| Crystal | Symmetry | Case | Functional | Theoretical energy gap [eV] |
|---|---|---|---|---|
| AlIr₄ | - | thin film exposing the (100) face, ~9 Å thick ({310} of the parent cubic lattice) | PBEsol+SOC | 0.00 |
| BaCa2Au2 | I4/mmm | (100) surface, 7.2 Å film | r2SCAN | 0.00 |
| WC-type HfS | No. 187 | (112̄0) slab, t_film = 8.4 Å | LDA | 0.00 |
| FeTlBr₃ | No. 62 | (010) slab, t_film = 3.8 Å | HISS | 4.24 |